Calculated properties

[PBEsol] F5 K2 Na1 O1 Ti1 (100) surface [I4mm, #107], 5.9 Å film: calculated E_gap = 4.45 eV
[r²SCAN+D3(BJ)] Ca4 In2 O1 (110) surface [I4₁/amd, #141], 8.6 Å film: calculated E_gap = 0.00 eV